With r²SCAN, we obtain for Na₂CaPbF₈ (Pmmm, no. 47) an energy of formation of -2.95 eV per atom.